Computed values

ordered Mg0.75Zn0.25O in No. 221, +0.75% shear, axes [001] and [110]; WC (remark: doubtful); hole conductivity effective mass (directional harmonic mean) 0.955 m₀
SnSi2O6 in No. 21, pressurized to 4 GPa; BLYP (remark: doubtful); hole conductivity effective mass (directional harmonic mean) 2.352 m₀
ordered In0.5Sc0.5N in No. 123; r2SCAN meta-GGA (remark: doubtful); hole conductivity effective mass (directional harmonic mean) 0.535 m₀
KCsTeCl6 in No. 216; r2SCAN+D3(BJ); hole conductivity effective mass (directional harmonic mean) 2.323 m₀
Ag2CO3 in P21/m, -2.4% uniaxial strain along [010]; r2SCAN meta-GGA (remark: doubtful); hole conductivity effective mass (directional harmonic mean) 1.165 m₀
scheelite-type BiAsO4, -1% equibiaxial strain in (001); DFT (PBE); hole conductivity effective mass (directional harmonic mean) 1.066 m₀; strain-induced change in total energy 1.966 meV/atom; half-trace of the in-plane stress tensor (compression negative) -2.325 GPa
MgTiO3 in P4mm; rev-vdW-DF2 (remark: doubtful); hole conductivity effective mass (directional harmonic mean) 1.421 m₀
ordered Hf0.5Zr0.25Ti0.25S2 in No. 111, pressurized to 5 GPa; DFT (PBE) (remark: doubtful); hole conductivity effective mass (directional harmonic mean) 0.827 m₀
Mg2CaHgO4 in R3m; DFT-LDA; hole conductivity effective mass (directional harmonic mean) 1.321 m₀
ordered Cd0.25Zn0.75S in No. 156, uniaxial strain ∥ [1-100]: +1.2%; DFT (PBE); hole conductivity effective mass (directional harmonic mean) 0.487 m₀
CdZnH2F2 in Cmmm; DFT (PBE) (remark: doubtful); hole conductivity effective mass (directional harmonic mean) 0.619 m₀
TaAlSr2O6 in No. 123, +0.75% equibiaxial strain in (110); DFT (PBEsol) (remark: doubtful); hole conductivity effective mass (directional harmonic mean) 1.234 m₀
AlGa2As3 in No. 119; PW91; hole conductivity effective mass (directional harmonic mean) 0.104 m₀; G_VRH 40.72 GPa; VRH Young's modulus 100.7 GPa; Poisson's ratio (Voigt–Reuss–Hill average) 0.236; HV (empirical estimate) 6.148 GPa
tetragonal SnK2Cl6 in No. 128, uniaxial strain ∥ [001]: -3%; DFT-LDA (remark: doubtful); hole conductivity effective mass (directional harmonic mean) 1.415 m₀
Li6MgF8 in Fm-3m, -2% biaxial strain in the (110) plane; DFT (PBEsol) (remark: doubtful); hole conductivity effective mass (directional harmonic mean) 2.502 m₀
ordered In0.125Ga0.625Al0.25N in No. 119, +1% equibiaxial strain in (001); DFT (PBEsol); hole conductivity effective mass (directional harmonic mean) 0.412 m₀; strain-induced change in total energy 1.644 meV/atom; half-trace of the in-plane stress tensor (compression negative) 2.323 GPa